At the DFT-HSE06 level, IrCu2Al (I4/mmm) (on the lattice of NiCu2Al) shows a density of electronic states g(E) within roughly 0.2 eV on either side of the Fermi level of 0.340 states/eV per atom and a mean carrier speed at the Fermi energy of 7.610 10⁵ m/s.

At the SOGGA level, AuAs (Cmcm) shows a density of electronic states g(E) within roughly 0.2 eV on either side of the Fermi level of 0.350 states/eV per atom, a mean carrier speed at the Fermi energy of 6.721 10⁵ m/s, a ħω_p (directional average) of 5.250 eV and a ρ_0λ averaged over transport directions of 15.61 10⁻¹⁶ Ω m².